In<sub>5</sub>PAs<sub>4</sub> in No. 44, (100) biaxial strain, ε = +0.75% by r²SCAN -> longest distance from P to its first shell of neighbours 2.589 Å, strain normal to the (100) plane -0.495 %
CoAg2Cu in P4/mmm by GGA-PBEsol -> formation energy 0.30 eV/atom
Mg3S2Se in Imm2 by HSE -> density 2.514 g/cm³, mean distance to the nearest neighbour 2.469 Å
Ti<sub>10</sub>ON in No. 2, -1% uniaxial deformation along [001] by r²SCAN -> volume 14.9 Å³/atom
CsHI<sub>2</sub> in No. 140 by LDA -> mean electron effective mass 0.69 m_e
Sc<sub>2</sub>PBi in No. 194 by optB88-vdW -> formation energy -1.15 eV/atom
GaBN2 in R3m by HSE -> volume 8.5 Å³/atom
AlV<sub>2</sub> in No. 69 by HSEsol -> calculated band gap 0.00 eV